DFT results

We ran r²SCAN+DMFT at 600 K, paramagnetic on Sc3TaN4 (space group Cmmm) and found that its DMFT mass enhancement is 1.03, its DMFT electronic specific heat coefficient per formula unit is 4.1 mJ/(mol K²), its DMFT local moment μ_loc (instantaneous) is 1.506 μB, its long-lived local magnetic moment (DMFT) is 0.06 μB and its band gap of the paramagnetic state from DMFT is 0.0 eV.